Computed values

bare Mo(110) vs. a-SiO₂ (4.1 OH/nm²), initial uptake of Mo(CO)6 after the inhibitor trimethoxy(phenyl)silane (100 Pa; a layer with a one-molecule gap in each cell wherever it stays), precursor at 10 Pa
functional: transition-state theory on rev-vdW-DF2//r²SCAN+rVV10 (no better than guessing on published processes)
remark: this method missed its lab check on sticking probabilities; first steps on ideal surfaces, not a film's selectivity; one patch of a glass that a learned potential made; the slab has a lower form; this approach missed its lab check on selectivity; uptake on Mo(110) may be too high
log10 of the uptake rate ratio of Mo(110) to SiO₂ at 150 °C: 11.6
log10 of the uptake rate ratio of Mo(110) to SiO₂ at 250 °C: 10.3
log10 of the uptake rate ratio of Mo(110) to SiO₂ at 350 °C: 9.3